Calculated properties

formula  system  method  remark  C11 [GPa]  C12 [GPa]  C13 [GPa]  C33 [GPa]  C44 [GPa]
wurtzite-type ZnO containing Sn at 2.08% of cation sites and charge-balancing cation vacancies at 2.08% of cation sites  unstressed single-domain crystal, disorder represented by a single Zn46SnO48 quasirandom cell  r²SCAN+rVV10  not checked against measurements  198  127  107  189  36